Simulation summary

Task: estimate the transition-state theory on HSE06-D3(BJ)//r2SCAN+rVV10 result for the etch step (*Si)3Si• + COF2(g) → (*Si)3SiF + COF(g) (the dangling bond taking F from COF2) on Si(111), with one H on each top Si atom (1.15 nm² cell) (remark: this method missed its lab check on barriers; a lower path may exist; semilocal DFT tends to lower or remove radicals' barriers).
Answer: log10 of the rate of crossing the barrier in s⁻¹ (from the gas at 1 Torr, per free site, 25 °C) -17.1, log10 of the rate of crossing the barrier in s⁻¹ (from the gas at 1 Torr, per free site, 250 °C) -8.5, log10 of the rate of crossing the barrier in s⁻¹ (from the gas at 1 Torr, per free site, 600 °C) -3.7, log10 of the rate constant of crossing the barrier in s⁻¹ (from the adsorbed state, 25 °C) -9.3 and log10 of the rate constant of crossing the barrier in s⁻¹ (from the adsorbed state, 250 °C) 0.3